DFT results

C [Fd-3m], B on C's site next to Si on C's site, charge 0, spin 1/2, about C3v symmetry, nucleus: C with 3 C at 1.52 to 1.53 Å and 1 Si at 1.73 Å, 2.9 Å from the atom with the most spin, mean of 3 alike | HSE06 | smallest-magnitude principal value of the ¹³C hyperfine tensor 2.74 MHz | intermediate-magnitude principal value of the ¹³C hyperfine tensor 2.77 MHz | ¹³C hyperfine tensor eigenvalue with the largest absolute value 13.1 MHz | core spin-polarisation contribution to the ¹³C Fermi contact term -2.98 MHz
3C-silicon carbide [No. 216], Be(Si) center, 3C polytype, charge 0, spin 1, about C2v symmetry, nucleus: C with 4 Si at 1.89 to 1.90 Å, 3.0 Å from the atom with the most spin, mean of 2 alike | HSE06 | smallest-magnitude principal value of the ¹³C hyperfine tensor 2.71 MHz | intermediate-magnitude principal value of the ¹³C hyperfine tensor 2.86 MHz | ¹³C hyperfine tensor eigenvalue with the largest absolute value 11.0 MHz | core spin-polarisation contribution to the ¹³C Fermi contact term -2.98 MHz